First-principles data

step with initial state cyclo[CCHCHCHCH]* and final state CHCHCHCHC* on Mo (321) / rev-vdW-DF2 (remark: the barrier may be far too high, as the path may not begin at the reactant's lowest pose) / breaking C–C bond length in the transition state: 1.92 Å / modulus of the imaginary harmonic frequency of the transition structure on a rigid slab: 368 1/cm / transition-state net Bader charge of the adsorbate: -1.61 e / change in forward activation energy on including zero-point energy: -0.19 eV
dissociation step *CHCC(C)CC → *CCCC + *CHC on the (10-11) facet of Ru / rev-vdW-DF2 / breaking C–C bond length in the transition state: 2.13 Å / modulus of the imaginary harmonic frequency of the transition structure on a rigid slab: 466 1/cm / transition-state net Bader charge of the adsorbate: -1.72 e / change in forward activation energy on including zero-point energy: -0.08 eV
C<sub>2</sub>H<sub>5</sub>* → CH<sub>3</sub>* + CH<sub>2</sub>* on the Si-terminated (10-11) surface of hexagonal MoSi<sub>2</sub> / rev-vdW-DF2 / breaking C–C bond length in the transition state: 2.19 Å / modulus of the imaginary harmonic frequency of the transition structure on a rigid slab: 529 1/cm / transition-state net Bader charge of the adsorbate: -0.92 e / change in forward activation energy on including zero-point energy: -0.12 eV
the reaction CH3CCH* → CH3C* + CH* on Al/Ni-terminated NiAl(110) / rev-vdW-DF2 / breaking C–C bond length in the transition state: 2.24 Å / modulus of the imaginary harmonic frequency of the transition structure on a rigid slab: 105 1/cm / transition-state net Bader charge of the adsorbate: -2.25 e / change in forward activation energy on including zero-point energy: -0.08 eV
reaction ring-C6* → chain-C6* on Al/Co-terminated CoAl(110), chain-C6: a chain of bare carbon atoms, ring-C6: a ring of bare carbon atoms / rev-vdW-DF2 / breaking C–C bond length in the transition state: 1.97 Å / modulus of the imaginary harmonic frequency of the transition structure on a rigid slab: 471 1/cm / transition-state net Bader charge of the adsorbate: -2.70 e / change in forward activation energy on including zero-point energy: -0.06 eV
CH<sub>2</sub>CCC* dissociation into CH<sub>2</sub>C* and C2* on the Ni/Si-terminated NiSi(111) surface / rev-vdW-DF2 (remark: the surface itself rearranges; the barrier may be far too high, as the path may not begin at the reactant's lowest pose) / breaking C–C bond length in the transition state: 2.08 Å / modulus of the imaginary harmonic frequency of the transition structure on a rigid slab: 321 1/cm / transition-state net Bader charge of the adsorbate: -2.82 e / change in forward activation energy on including zero-point energy: -0.12 eV
CHC* → CH* + C* on the Mo/N-terminated β-Mo<sub>2</sub>N(001) surface / rev-vdW-DF2 (remark: the saddle has no imaginary mode on a rigid slab; a much lower path may exist) / breaking C–C bond length in the transition state: 2.00 Å / transition-state net Bader charge of the adsorbate: -1.08 e / change in forward activation energy on including zero-point energy: -0.02 eV
dissociation step *CH<sub>2</sub>CC → *CH<sub>2</sub> + *C2 on the (111) facet of Cu / rev-vdW-DF2 / breaking C–C bond length in the transition state: 2.35 Å / modulus of the imaginary harmonic frequency of the transition structure on a rigid slab: 226 1/cm / transition-state net Bader charge of the adsorbate: -1.13 e / change in forward activation energy on including zero-point energy: -0.09 eV
dissociation step *CCHCC → *CHC + *C2 on the (0001) facet of Co / rev-vdW-DF2 / breaking C–C bond length in the transition state: 1.99 Å / modulus of the imaginary harmonic frequency of the transition structure on a rigid slab: 221 1/cm / transition-state net Bader charge of the adsorbate: -1.54 e / change in forward activation energy on including zero-point energy: -0.07 eV
CHCCHC* → 2 CHC* on Ir(211) / rev-vdW-DF2 / breaking C–C bond length in the transition state: 2.15 Å / modulus of the imaginary harmonic frequency of the transition structure on a rigid slab: 426 1/cm / transition-state net Bader charge of the adsorbate: -0.71 e / change in forward activation energy on including zero-point energy: -0.10 eV
the reaction cyclo[CCHCHCHCH]* → CHCHCHCHC* on W(110) / rev-vdW-DF2 / breaking C–C bond length in the transition state: 1.94 Å / modulus of the imaginary harmonic frequency of the transition structure on a rigid slab: 349 1/cm / transition-state net Bader charge of the adsorbate: -1.51 e / change in forward activation energy on including zero-point energy: -0.08 eV
dissociation of adsorbed C<sub>2</sub>H<sub>2</sub> into 2 adsorbed CH on Si-terminated TiSi(210) (b < c < a setting) / rev-vdW-DF2 / breaking C–C bond length in the transition state: 2.15 Å / modulus of the imaginary harmonic frequency of the transition structure on a rigid slab: 423 1/cm / transition-state net Bader charge of the adsorbate: -2.20 e / change in forward activation energy on including zero-point energy: -0.11 eV
elementary step CHCHCHC* → CHCHC* + CH* on the Ru/Si-terminated (110) surface of RuSi in the CsCl structure type / rev-vdW-DF2 / breaking C–C bond length in the transition state: 2.14 Å / modulus of the imaginary harmonic frequency of the transition structure on a rigid slab: 228 1/cm / transition-state net Bader charge of the adsorbate: -2.26 e / change in forward activation energy on including zero-point energy: -0.10 eV
CHCC* → CH* + C2* on Al-terminated θ-CuAl<sub>2</sub>(001) / rev-vdW-DF2 / breaking C–C bond length in the transition state: 2.05 Å / modulus of the imaginary harmonic frequency of the transition structure on a rigid slab: 294 1/cm / transition-state net Bader charge of the adsorbate: -3.77 e / change in forward activation energy on including zero-point energy: -0.09 eV
the reaction CCHCHCHCCHCHC* → CCHCHCHC* + CHCHC* on Rh(111) precovered with 3.0 I per nm², 1.01 nm² cell / rev-vdW-DF2 / breaking C–C bond length in the transition state: 1.98 Å / modulus of the imaginary harmonic frequency of the transition structure on a rigid slab: 377 1/cm / transition-state net Bader charge of the adsorbate: -0.88 e / change in forward activation energy on including zero-point energy: -0.08 eV
CH<sub>2</sub>CC* → CH<sub>2</sub>* + C2* on TaN(10-11) (ε phase, N-term.) / rev-vdW-DF2 / breaking C–C bond length in the transition state: 2.32 Å / modulus of the imaginary harmonic frequency of the transition structure on a rigid slab: 211 1/cm / transition-state net Bader charge of the adsorbate: -1.82 e / change in forward activation energy on including zero-point energy: -0.08 eV